DFT results

According to PBEsol, FrAt in Pm-3m has a mean electronic dielectric constant ε∞ of 4.061, a long-wavelength index of refraction (isotropic average) of 2.015 and a linear birefringence (e-ray index minus o-ray index) of 0.000.
According to PET-OMat-S (machine-learned potential), As substituting for Se (next to 3 Cd and 1 Zn) in Cd2ZnSe3 in P31m (1 in 18) has a substitution energy E_sub of 1.6 eV.
At the r2SCAN+D3(BJ) level, monoclinic VOBr2I in No. 12 shows a mean separation ⟨d⟩ between vanadium and its 2 closest neighbors of 1.796 Å.
At the r2SCAN level, mercury at the aluminum position (HgAl) (next to 6 Al and 8 Cu) in tetragonal CoCu3Al4 in No. 123 (site fraction 1/16) shows a substitution energy E_sub of 0.9 eV.
At the HSE06 level, a (100)-oriented surface of orthorhombic CsBeF3 in No. 19 (t_film = 9.6 Å) shows a theoretical energy gap of 7.8 eV.
According to TM, Y2Ni2O5 in P42/m (remark: doubtful) has a mh* (harmonic average over directions) of 8.884 m_e.
At the optB88-vdW level, a (11-20)-oriented surface of rhombohedral La2AsTe in No. 166 (t_film = 11.0 Å) (remark: doubtful: it includes the strain energy of another functional's geometry) shows a surface formation energy of 1.1 J/m².
According to PBEsol, a neutral Te vacancy (next to 4 Hg) in CdHg3Te4 in P-4m2 (32-atom cell, from the pure elements) has a defect formation enthalpy ΔHf of 1.8 eV.
At the r2SCAN+rVV10 level, hexagonal Ta2CoAl3 in No. 194 shows a mean density of states in a window of roughly ±0.4 eV centred on EF of 0.668 states/eV per atom.
According to HSE06, Cu substituting for Au (site 3 of 3) in Ca2Au4Ga3Sn in C222 (1 in 12) has a substitution energy E_sub of 0.6 eV.
At the PBEsol level, selenium at the tellurium position (SeTe) in rhombohedral Sc2GeTe in No. 160 (site fraction 1/7) shows a mean density of states in a window of roughly ±0.4 eV centred on EF of 0.413 states/eV per atom.
At the PBEsol level, monoclinic MnFeCo3Ni3 in No. 12 shows a total magnetic moment per atom of 1.4 μB per atom.